Within PET-OMat-S (machine-learned potential), ordered InP0.4As0.6 (space group Cm, no. 8) is found to have a volume of 28 Å³/atom.
AgCoCuSn (space group F-43m, no. 216) was studied in WC, where its average DOS within approximately ±0.2 eV of the Fermi level equals 0.701 states/eV per atom, its average Fermi velocity equals 4.322 10⁵ m/s, its spin polarization near the Fermi level equals -39.45 % and its maximum site-projected spin moment equals 0.815 μB.
Within r²SCAN+rVV10, FeH4NiO4 (space group P2/m, no. 10) is found to have a maximum site-projected spin moment of 3.497 μB.
Within PET-OMAD-S (machine-learned potential), CrReS6 (space group P4/m, no. 83) (at 20 gigapascals) is found to have a volume of 17 Å³/atom.